Simulation summary

- TiO2 (titanium oxide) [I4_1/amd, No. 141], cleavage along the (101) plane, anatase polymorph, O/O terminations, fracture plane between atomic planes 1.18 Å apart: HSE06 on r²SCAN geometries (remark: not checked against measurements; may depend on the slab's thickness) relaxed cleavage energy (sum over both faces, 1×1 cell) 1.237 J m-2
- Ru [P6_3/mmc, No. 194], cleavage fracture on a (0001) plane decorated with Cu_Ru substitutional defects, 1 Cu per 3 primitive in-plane unit cells (planar density 5.26 × 10¹⁴ cm⁻²), electrically neutral cell, fracture plane between layers initially 2.13 Å apart: PBEsol on rescaled r²SCAN geometries (remark: not checked against measurements) relaxed work of separation W_sep (both surfaces combined) 5.35 J m-2
- Cu [Fm-3m, No. 225], cleavage fracture on a (100) plane decorated with Te_Cu substitutional defects, 1 Te per 4 primitive in-plane unit cells (planar density 3.92 × 10¹⁴ cm⁻²), electrically neutral cell, fracture plane between layers initially 1.79 Å apart: RPBE on rescaled r²SCAN geometries (remark: not checked against measurements) relaxed work of separation W_sep (both surfaces combined) 1.228 J m-2
- Si2N2O [Cmc2_1, No. 36], cleavage along the (100) plane, sinoite structure, axes c < b < a, a cut that shares one atomic plane's atoms between the two sides, with O outermost on both sides, reconstructed in a cell of 7.33 × 7.33 Å at 97°: r²SCAN+rVV10 on r²SCAN geometries (remark: not checked against measurements; may depend on the slab's thickness; the clean faces are a reconstruction, which may need heat to form; the slab may have begun to change phase, so it may depend on the thickness) relaxed W_sep (two-surface total, lowest-energy r2SCAN geometry found) 4.55 J m-2
- Zn [P6_3/mmc, No. 194], cleavage along the (11-20) plane, cleaved with a step, in-plane cell dimensions 4.52 × 9.84 Å: RPBE on rescaled r²SCAN geometries (remark: not checked against measurements; may depend on the slab's thickness) relaxed W_sep (two-surface total, lowest-energy r2SCAN geometry found) 1.089 J m-2